Computed values

SiCl₃I(ads) → SiCl₃(ads) + I(ads) on C54-TiSi₂(131) (Si/Ti termination, a < b < c); optB88-vdW//rev-vdW-DF2 (remark: the same calculation in rev-vdW-DF2 missed its lab check; it probably has a faster way to split); apparent activation energy relative to the gas-phase reactant: -2.18 eV
gaseous Si(SH)3, name: tris(sulfanyl)silicon; binary-encounter-Bethe (BEB) theory on G0W0 levels//ωB97X-D3(BJ) (remark: this method missed its lab check); total electron-impact ionization cross section at the peak: 16.4 Å²
beta-Si₃N₄, substitutional vanadium impurity at the silicon site, charge -2, spin 3/2, about Cs symmetry, nucleus: Si with 4 N at 1.64 to 1.77 Å, 2.98 Å from the atom with the most spin; HSE06 hybrid DFT; Voronoi spin population of the atom: 0.006 electrons; integrated s spin density inside the atomic PAW sphere: 0.002 electrons; p contribution to the site's PAW-sphere spin magnetisation: 0.002 electrons; d-orbital spin population in the atom's PAW sphere: 0.002 electrons
amorphous In-Ga-Zn-O (In:Ga:Zn = 5:1:3), O atom (bonded to 2 In and 1 Ga; 3.07 Å from the defect) at an O vacancy (charge 0; the missing O was bonded to 4 In; nearest metals In at 1.8 Å, In at 1.9 Å, In at 1.9 Å, In at 3.6 Å and In at 3.7 Å); r2SCAN meta-GGA (remark: such values missed their lab check; a learned potential made the glass); ¹⁷O quadrupole coupling C_Q (eQV_zz/h): 4.67 MHz; η (EFG): 0.36
hydrogenated amorphous silicon carbonitride (SiCN:H) with 21% H (modelled as Si46N32C26H28), reaction Si-H + H2 → Si-H + H2 of one molecule with one Si-H bond, at one 1.47 Å bond picked for a low transition state, with the attacked Si bonded to 1 H, 2 N and 1 C, and the leaving H to 1 Si, in the product; r²SCAN+rVV10 (remark: the glass is a bond-switching model); Bader charge on the attacked Si atom: 2.86 e; Bader charge of the molecule's attacking hydrogen: -0.67 e
fluorinated (1̄11) face of monoclinic-phase HfO₂ carrying 18.3 fluorine atoms per square nanometer, C atom (bonded to 3 H and Si; one of 3 alike) of intact adsorbed SiMe3(OMe), θ = 0.76 nm⁻²; HSE06 ΔSCF on r²SCAN+rVV10 geometries (remark: not checked against measurements; the surface is metastable, as it has a lower form; a bond of the surface opens); core-level C 1s binding-energy shift relative to C bonded to 3 H and Si in gaseous SiMe3(OMe): 1.09 eV
amorphous In-Ga-Zn oxide (In:Ga:Zn = 2:1:2), O atom (bonded to 3 In and 1 Zn; 2.77 Å from the defect) at interstitial H (charge -1; as H on metal; nearest metals Zn at 1.7 Å, Ga at 2.0 Å, Zn at 2.0 Å, Ga at 3.1 Å and Zn at 3.2 Å); LAK on r²SCAN geometries (remark: such values missed their lab check; a learned potential made the glass; usually not the lowest form at this charge); ¹⁷O quadrupole coupling C_Q (eQV_zz/h): -2.34 MHz
single F-for-O substitution in an amorphous oxide with cation composition In:Ga:Zn = 2:1:1, original O-site coordination: Ga, Zn and In at 1.79, 1.93 and 2.08 Å, respectively; DD-PBE0 (remark: a learned potential made the glass; not checked against measurements; one site in one model); Fermi level, counted upwards from the conduction band minimum, at which the ion takes two electrons and parts into a neutral O vacancy and a distant ion (charge +1): 0.35 eV
HfO₂ on (001) silicon, O atom (bonded to 2 Hf at 1.85 to 2.07 Å with an angle of 126°; 4.2 Å from the defect's centre; 2.5 Å into the amorphous HfO2 from the interface) at an O vacancy (charge +2; 3.2 Å into the amorphous HfO2 from the interface) in a stack; HSE06 ΔSCF (remark: atoms' shifts narrowly missed their lab check; one small model of the interface; not converged with the cell's size); ΔEB(O 1s) relative to the same atom in the defect-free system: 1.14 eV
AlH3(N(CH3)3) adsorbed on Al-terminated Al3Ti(110) precovered with 17.1 Al per nm², slab area 1.4 × 10⁻¹⁴ cm² per cell; rev-vdW-DF2; sum of net atomic Bader charges over the adsorbate: -0.90 e; ΔWF on adsorption: -1.24 eV; largest harmonic frequency of the adsorbed species: 3048 cm^-1
4H-SiC (P6₃mc), interstitial rhodium atom (Rhᵢ), 4H polytype, charge +1, spin 1, about C3v symmetry, nucleus: C with 4 Si at 1.85 to 2.04 Å and 1 Rh at 2.19 Å, 2.19 Å from the atom with the most spin, mean of 3 alike; HSE06 hybrid DFT (remark: the ground state is unsure); isotropic ¹³C hyperfine coupling constant: 15.5 MHz; b(¹³C) (where A∥ = a + 2b): 2.88 MHz; Voronoi spin population of the atom: 0.043 electrons; integrated s spin density inside the atomic PAW sphere: 0.005 electrons; p contribution to the site's PAW-sphere spin magnetisation: 0.017 electrons
substitutional Ga on the As site near the interface of Al₂O₃ on cation-terminated In₀.₅Ga₀.₅As(001), 8.0 Å into the In0.5Ga0.5As from interface 1, the upper cation-terminated (001) face of In0.5Ga0.5As against Al2O3, at a site bonded to 2 Ga + 2 In, Fermi level at the VBM of In0.5Ga0.5As, against α-Ga and grey As; r2SCAN meta-GGA (remark: one site in one model; not checked against measurements); formation energy for a defect charge of +1: 2.35 eV; formation energy for a defect charge of 0: 2.14 eV; formation energy for a defect charge of -1: 2.36 eV; formation energy for a defect charge of -2: 2.95 eV
ZnO, substitutional phosphorus impurity at the oxygen site (P(O)), spin state with total moment 1 μB for defect charge +4 and 0 μB for defect charge +3; HSE06 hybrid DFT (remark: it has rearranged away from the named sites; one charge is never the lowest (negative U); the same atoms are lower as another defect; an unsure charge correction; such energies were too low in their lab check); vertical emission energy for radiative electron capture at charge state +4: 0.59 eV; Franck-Condon photoionization energy for hole release from charge +4: 1.95 eV
Ca,W co-doped antipolar orthorhombic Pbca ZrO₂ with 6.25% Ca and 6.25% W on the cation sites, fully relaxed, single Zr₂₈Ca₂W₂O₆₄ SQS; r²SCAN+rVV10 (remark: not checked against measurements); energy relative to the polar orthorhombic Pca2_1 phase: -12.8 meV per formula unit
H₂O adsorbed on Si-terminated TaSi₂(101̄2) precovered with 11.8 O per nm², slab area 1.53 × 10⁻¹⁴ cm² per cell; r²SCAN+rVV10//rev-vdW-DF2 (remark: the same calculation in rev-vdW-DF2 missed its lab check on clean surfaces; the surface itself rearranges; the layer rearranges into a lower form than its reference); ΔE_ads (negative for stable adsorption): -1.01 eV; shift in adsorption energy vs. the clean surface (positive if weaker): -0.48 eV
CH₃OH* → CH₂OH* + H* on Ir(211) already carrying 1.8 × 10¹⁴ CH₂CHCH₂/cm², slab area 1.09 × 10⁻¹⁴ cm² per cell; optB88-vdW//rev-vdW-DF2 (remark: the same calculation in rev-vdW-DF2 missed its lab check on clean surfaces' barriers; any barrier to entering the layer is left out); apparent activation energy relative to the gas-phase reactant: -0.18 eV
otherwise clean Si(001)-2×1 with rebonded SB steps, reaction Br* + H* → HBr(g) (recombinative desorption) at the two atoms of the upper terrace's last dimer (Ge-Br and Ge-H), 4.73 nm² cell; rev-vdW-DF2//r²SCAN+rVV10 (remark: not checked against measurements; a structure isn't fully relaxed; the steps were kept buckled, though a level form with spins is lower in some methods); overall reaction energy, products separated: 1.78 eV
amorphous In-Ga-Zn-O (In:Ga:Zn = 3:1:1), O atom (bonded to 3 In and 1 Ga at 1.91 to 2.46 Å), undefected host, quenched structure no. 5; LAK on r²SCAN geometries (remark: such values missed their lab check; a learned potential made the glass); ¹⁷O quadrupole coupling C_Q (eQV_zz/h): 3.47 MHz
CHOH* → HCO* + H* on the Al-terminated Ni₂Al₃(101̄1) surface; optB88-vdW//rev-vdW-DF2 (remark: the same calculation in rev-vdW-DF2 missed its lab check); activation energy from the adsorbed reactant: 0.65 eV
TS of the protolysis MoOCl₂F₂(g) + HF(g) → MoOClF₃(g) + HCl(g), along the singlet reaction coordinate; ωB97X-D3(BJ); imaginary frequency ν‡ (absolute value): 468 cm^-1; sum of Hirshfeld charges on the atoms of the first reactant: 0.04 e
Ga on As's site near the interface of Al2O3 on As-terminated GaAs(001), 9.4 Å into the GaAs from interface 2, the lower As-terminated (001) face of GaAs against Al2O3, at a site bonded to 4 Ga, Fermi level at the VBM of GaAs, against α-Ga and grey As; r2SCAN meta-GGA (remark: one site in one model; not checked against measurements); formation energy for a defect charge of -2: 3.03 eV
cubic diamond (C), magnesium at a substitutional site next to germanium at a substitutional site (Mg(C)–Ge(C)), charge -1, spin 1/2, about Cs symmetry, nucleus: C with 2 C at 1.44 Å, 1 Mg at 1.81 Å and 1 Ge at 2.01 Å, with the most spin; DD-PBE0 on HSE06 geometries; isotropic ¹³C hyperfine coupling constant: 135 MHz; b(¹³C) (where A∥ = a + 2b): 47.2 MHz; Voronoi spin population of the atom: 0.398 electrons
N_O defect in amorphous InGaZnO₄, at an O site originally bonded to Ga at 1.92 Å, Zn at 2.00 Å, Ga at 2.11 Å, In at 2.25 Å, Fermi level at the conduction band minimum, against ½N2 and ½O2; HSE06 (relaxed in HSE06) (remark: a learned potential made the glass; not checked against measurements, and a related check on crystals missed; one site in one model; includes a lasting rearrangement of the glass); energy of formation for charge state -1: 3.55 eV
SiH₃N(CH₃)₂* → SiH₂N(CH₃)₂* + H* on the Ni-terminated (100) surface of δ-Ni₂Si (b < a < c setting) with 2.9 CH₂CHCH₂/nm² preadsorbed, slab area 1.05 × 10⁻¹⁴ cm² per cell; r²SCAN+rVV10//rev-vdW-DF2 (remark: the same calculation in rev-vdW-DF2 missed its lab check on clean surfaces' barriers; the layer rearranges into a higher form than its reference, and a lower one may exist; it may split as it lands; the top lies below the separated reactants or products); activation energy from the adsorbed reactant: -0.14 eV